Relaxed structures from a DFT study of the reaction Ni(CO)4* → Ni(CO)3* + CO* on Ni-terminated δ-Ni2Si(100) (axes b < a < c) precovered with 5.7 CH3 per nm²

They can include metastable forms and reference structures, such as a clean host or a free molecule. Learned potentials proposed many of the starting structures, and made any amorphous part.

A slab (C6H18Ni48Si24), relaxed in rev-vdW-DF2 with the first 32 atoms held:
96
Lattice="10.2355 0 0 -0.551 10.2207 0 0 0 25" pbc="T T F"
Ni 0.311 1.679 6
Ni 7.85 4.234 6
Ni 5.154 6.789 6
Ni 2.457 9.344 6
Ni 4.737 0.949 6.646
Ni 2.041 3.504 6.646
Ni 9.58 6.059 6.646
Ni 6.883 8.614 6.646
Si 9.008 0.055 6.872
Si 6.311 2.61 6.872
Si 3.615 5.165 6.872
Si 0.918 7.72 6.872
Si 2.542 1.332 7.232
Si -0.155 3.887 7.232
Si 7.384 6.443 7.232
Si 4.687 8.998 7.232
Ni 8.507 2.226 7.459
Ni 5.81 4.782 7.459
Ni 3.114 7.337 7.459
Ni 0.417 9.892 7.459
Ni 6.777 0.401 8.104
Ni 4.081 2.956 8.104
Ni 1.384 5.511 8.104
Ni 8.923 8.067 8.104
Ni 0.762 2.154 8.508
Ni 8.3 4.709 8.508
Ni 5.604 7.264 8.508
Ni 2.907 9.819 8.508
Ni 9.268 0.329 9.154
Ni 6.571 2.884 9.154
Ni 3.874 5.439 9.154
Ni 1.178 7.994 9.154
Si 4.983 1.219 9.286
Si 2.282 3.771 9.327
Si 9.833 6.315 9.327
Si 7.139 8.874 9.286
Si 8.748 2.48 9.79
Si 6.04 5.024 9.788
Si 3.364 7.6 9.784
Si 0.646 10.134 9.789
Ni 2.776 1.586 9.926
Ni 7.625 6.69 9.926
Ni 4.933 9.256 9.909
Ni 0.072 4.127 9.986
Ni 7.199 0.846 10.536
Ni 4.48 3.417 10.542
Ni 1.807 5.957 10.494
Ni 9.36 8.49 10.541
Ni 0.385 1.702 11.035
Ni 7.869 4.308 11.034
Ni 5.228 6.78 11.077
Ni 2.445 9.418 11.077
Ni 4.698 0.948 11.499
Ni 6.885 8.575 11.499
Ni 2.047 3.474 11.579
Ni 9.549 6.062 11.579
Si 8.92 0.005 12.021
Si 6.266 2.52 12.018
Si 3.576 5.13 12.102
Si 0.885 7.678 12.097
Ni 8.489 2.208 12.23
Ni 3.119 7.342 12.202
Si 4.69 9 12.223
Si 2.527 1.331 12.332
Si 7.383 6.429 12.332
Si -0.125 3.918 12.379
Ni 5.795 4.71 12.373
Ni 0.347 9.871 12.37
Ni 1.421 5.55 12.815
Ni 6.729 0.35 12.922
Ni 4.175 3.005 12.995
Ni 8.967 8.161 12.994
H 8.649 2.38 14.085
C 9.429 3.202 14.064
C 2.904 1.479 14.244
C 7.509 6.818 14.244
C 5.22 4.012 14.446
H 5.97 4.828 14.351
C -0.311 9.251 14.445
H 0.473 10.034 14.35
H 3.248 0.488 14.578
H 3.697 2.187 14.611
H 0.05 2.793 14.62
H 8.976 4.037 14.617
H 6.499 7.104 14.574
H 8.167 7.653 14.61
H 1.989 1.777 14.774
H 7.859 5.924 14.778
C 6.626 0.244 14.867
H 5.73 3.201 14.987
H 4.402 4.439 15.047
H 0.152 8.451 15.043
H 9.094 9.725 14.991
H 5.603 0.445 15.219
H 6.383 9.469 15.219
H 7.308 1.003 15.286
